Calculated properties

r2SCAN-D4//ωB97X-D3(BJ) gives the gas-phase dissociative ionization e⁻ + Mg(EtCp)(NH2) → Mg(NH2)⁺ + EtCp + 2 e⁻ (remark: not checked against measurements) a thermodynamic threshold energy at 0 K of 10.49 eV.
r2SCAN-D4//ωB97X-D3(BJ) gives the gas-phase dissociative electron attachment e⁻ + BMe3(PMe3) → BMe2(PMe3) + CH3⁻ (remark: not checked against measurements) a thermodynamic threshold energy at 0 K of 3.36 eV.
CCSD(T)//ωB97X-D3(BJ) predicts that the reaction PH₂(NiPr₂)(g) + e⁻ → PH₂⁻(g) + NiPr₂(g) (remark: not checked against measurements) has a thermodynamic threshold energy at 0 K of 1.50 eV.
B2GP-PLYP-D3(BJ)//ωB97X-D3(BJ) predicts that the gas-phase dissociative electron attachment e⁻ + RhCp(CO)(thf) → Rh(CO)(thf)⁻ + Cp (thf: tetrahydrofuran) (remark: not checked against measurements) has a thermodynamic threshold energy at 0 K of 1.80 eV.
r2SCAN-D4//ωB97X-D3(BJ) gives the gas-phase dissociative ionization e⁻ + Co(vtms)(CO)2(NO) → Co(vtms)(CO)2⁺ + NO + 2 e⁻ (vtms: vinyltrimethylsilane) (remark: not checked against measurements) a thermodynamic threshold energy at 0 K of 9.21 eV.
r2SCAN-D4//ωB97X-D3(BJ) predicts that the gas-phase dissociative electron attachment e⁻ + PCl2(NiPr2) → PCl(NiPr2) + Cl⁻ (remark: not checked against measurements) has a thermodynamic threshold energy at 0 K of -0.12 eV.
r2SCAN-D4//ωB97X-D3(BJ) predicts that the gas-phase ion-pair formation e⁻ + Mg(NHMe)(NEtMe) → Mg(NEtMe)⁻ + NHMe⁺ (rearranged) + e⁻ (remark: not checked against measurements) has a thermodynamic threshold energy at 0 K of 8.09 eV.
CCSD(T)//ωB97X-D3(BJ) predicts that the gas-phase DEA channel NbCl₄(NCO) + e⁻ → NbCl₄ + NCO⁻ (remark: not checked against measurements; some of this molecule's thresholds have a large triples correction) has a thermodynamic threshold energy at 0 K of -0.36 eV.
PBE0-D3(BJ)//ωB97X-D3(BJ) gives the gas-phase dissociative ionization e⁻ + TeH(NEt2) → Te(NEt2)⁺ + H + 2 e⁻ (remark: not checked against measurements; a ground state's spin is unsure) a thermodynamic threshold energy at 0 K of 9.66 eV.
ωB97M-V//ωB97X-D3(BJ) predicts that gas-phase electron-impact dissociative ionization of Fe(CO)₃·py to neutral Fe(CO)₃ + pyridine⁺, with 2 electrons outgoing (py: pyridine) (remark: not checked against measurements) has a thermodynamic threshold energy at 0 K of 10.43 eV.
r2SCAN-D4//ωB97X-D3(BJ) gives the gas-phase dissociative electron attachment e⁻ + Hf(allyl)(NMe2)3 → Hf(NMe2)3⁻ + allyl (remark: not checked against measurements) a thermodynamic threshold energy at 0 K of 2.67 eV.
PBE0-D3(BJ)//ωB97X-D3(BJ) predicts that the gas-phase dissociative ionization e⁻ + TiCl3(dmae) → TiCl3⁺ + dmae + 2 e⁻ (dmae: 2-dimethylaminoethoxo) (remark: not checked against measurements) has a thermodynamic threshold energy at 0 K of 13.15 eV.
PBE0-D3(BJ)//ωB97X-D3(BJ) gives the gas-phase dissociative ionization e⁻ + ZrPh(OMe)3 → Zr(OMe)3⁺ + Ph + 2 e⁻ (remark: not checked against measurements) a thermodynamic threshold energy at 0 K of 9.27 eV.
r2SCAN-D4//ωB97X-D3(BJ) predicts that the gas-phase dissociative electron attachment e⁻ + Te(NHMe)(NEtMe) → Te(NHMe) + NEtMe⁻ (remark: not checked against measurements) has a thermodynamic threshold energy at 0 K of 1.02 eV.
B2GP-PLYP-D3(BJ)//ωB97X-D3(BJ) gives the gas-phase dissociative ionization e⁻ + CoCp(C2Me2)(CO) → Co(C2Me2)(CO) + Cp⁺ + 2 e⁻ (C2Me2: 2-butyne) (remark: not checked against measurements; the double hybrid and the other functionals disagree; spin-contaminated; an electronic state is unsure) a thermodynamic threshold energy at 0 K of 12.95 eV.
B2GP-PLYP-D3(BJ)//ωB97X-D3(BJ) gives the gas-phase dissociative ionization e⁻ + HfF(NMe2)2 → HfF(NMe2) + NMe2⁺ (rearranged) + 2 e⁻ (remark: not checked against measurements) a thermodynamic threshold energy at 0 K of 9.60 eV.
ωB97M-V//ωB97X-D3(BJ) predicts that the gas-phase dissociative electron attachment e⁻ + Zr(tBu)(OMe)3 → Zr(OMe)3⁻ + tBu (remark: not checked against measurements) has a thermodynamic threshold energy at 0 K of 2.35 eV.
B2GP-PLYP-D3(BJ)//ωB97X-D3(BJ) gives the gas-phase dissociative electron attachment e⁻ + V(NtBu)Cl3 → V(NtBu)Cl2 + Cl⁻ (remark: not checked against measurements; the double hybrid and the other functionals disagree; spin-contaminated) a thermodynamic threshold energy at 0 K of 1.31 eV.
B2GP-PLYP-D3(BJ)//ωB97X-D3(BJ) gives the gas-phase dissociative electron attachment e⁻ + Ti(NMe2)3(O2CH) → Ti(NMe2)2(O2CH) + NMe2⁻ (remark: not checked against measurements) a thermodynamic threshold energy at 0 K of 2.76 eV.
r2SCAN-D4//ωB97X-D3(BJ) predicts that the gas-phase dissociative electron attachment e⁻ + Te(NHMe)(NEtMe) → Te(NEtMe)⁻ + NHMe (remark: not checked against measurements) has a thermodynamic threshold energy at 0 K of 0.17 eV.
PBE0-D3(BJ)//ωB97X-D3(BJ) gives the gas-phase dissociative electron attachment e⁻ + SeMe(OtBu) → Se(OtBu) + CH3⁻ (remark: not checked against measurements) a thermodynamic threshold energy at 0 K of 2.55 eV.
B2GP-PLYP-D3(BJ)//ωB97X-D3(BJ) predicts that the gas-phase ion-pair formation e⁻ + La(NH2)(NEtMe)2 → La(NH2)(NEtMe)⁺ + NEtMe⁻ + e⁻ (remark: not checked against measurements) has a thermodynamic threshold energy at 0 K of 7.59 eV.
CCSD(T)//ωB97X-D3(BJ) predicts that the gas-phase dissociative electron attachment e⁻ + La(OH)(OEt)2 → La(OH)(OEt) + OEt⁻ (remark: not checked against measurements) has a thermodynamic threshold energy at 0 K of 3.02 eV.
PBE0-D3(BJ)//ωB97X-D3(BJ) predicts that the gas-phase dissociative ionization e⁻ + BCl2(iPr-amd) → BCl2⁺ + iPr-amd + 2 e⁻ (iPr-amd: N,N'-diisopropylacetamidinato) (remark: not checked against measurements) has a thermodynamic threshold energy at 0 K of 12.76 eV.
CCSD(T)//ωB97X-D3(BJ) predicts that the gas-phase dissociative ionization e⁻ + Ni(CO)2(CNMe) → Ni(CO)(CNMe)⁺ + CO + 2 e⁻ (CNMe: methyl isocyanide) (remark: not checked against measurements; some of this molecule's thresholds have a large triples correction) has a thermodynamic threshold energy at 0 K of 8.17 eV.
r2SCAN-D4//ωB97X-D3(BJ) gives the gas-phase dissociative ionization e⁻ + Co(CO)(NO)(PMe3) → Co(NO)(PMe3)⁺ + CO + 2 e⁻ (remark: not checked against measurements; a ground state's spin is unsure) a thermodynamic threshold energy at 0 K of 8.11 eV.
r2SCAN-D4//ωB97X-D3(BJ) gives the gas-phase dissociative ionization e⁻ + NbCl4(NEtMe) → NbCl3(NEtMe)⁺ + Cl + 2 e⁻ (remark: not checked against measurements) a thermodynamic threshold energy at 0 K of 9.99 eV.
CCSD(T)//ωB97X-D3(BJ) gives the gas-phase ion-pair formation e⁻ + Si(OMe)2(OEt) → Si(OMe)2⁺ + OEt⁻ + e⁻ (remark: not checked against measurements) a thermodynamic threshold energy at 0 K of 9.77 eV.
PBE0-D3(BJ)//ωB97X-D3(BJ) predicts that the gas-phase dissociative ionization e⁻ + Co(CO)(NO)(PMe3) → Co(CO)(NO) + PMe3⁺ + 2 e⁻ (remark: not checked against measurements) has a thermodynamic threshold energy at 0 K of 9.25 eV.
PBE0-D3(BJ)//ωB97X-D3(BJ) predicts that the gas-phase dissociative ionization e⁻ + AlMe2(hmds) → AlMe(hmds)⁺ (rearranged) + CH3 + 2 e⁻ (hmds: bis(trimethylsilyl)amido) (remark: not checked against measurements) has a thermodynamic threshold energy at 0 K of 8.79 eV.
r2SCAN-D4//ωB97X-D3(BJ) predicts that the gas-phase dissociative ionization e⁻ + SbMe2(OiPr) → SbMe(OiPr)⁺ + CH3 + 2 e⁻ (remark: not checked against measurements) has a thermodynamic threshold energy at 0 K of 9.32 eV.
CCSD(T)//ωB97X-D3(BJ) gives the gas-phase electron-impact dissociative ionization e + SbH₂(NiPr₂) → SbH(NiPr₂)⁺ + H + 2e (remark: not checked against measurements) a thermodynamic threshold energy at 0 K of 8.98 eV.